Calculated properties

Within ωB97M-V/SMD//B3LYP-D4 with no outer waters, Ir(NH₃)₅(H₂O)³⁺ (aq) (oct., spin mult. 1) is found to have an intrinsic atomic orbital charge on Ir of 1.17 e, a mean intrinsic atomic orbital charge per ammonia ligand of 0.32 e, an intrinsic atomic orbital charge on the water ligand of 0.21 e and an intrinsic atomic orbital charge on the most positive H of 0.448 e.
Within ωB97M-V/SMD//B3LYP-D4 with no outer waters, aqueous [Ir(NO3)(H2O)5]²⁺ (octahedral, singlet, ligand bound by 1 O; ligand, in any protonation state: nitrate) is found to have an intrinsic atomic orbital charge on Ir of 1.40 e, an intrinsic atomic orbital charge on the NO3 ligand of -0.66 e, a mean intrinsic atomic orbital charge per water ligand of 0.25 e and an intrinsic atomic orbital charge on the most positive H of 0.456 e.